Simulation summary

BaCuSc(CN2)3 [P63] was studied in r²SCANh, where its calculated E_gap equals 3.09 eV.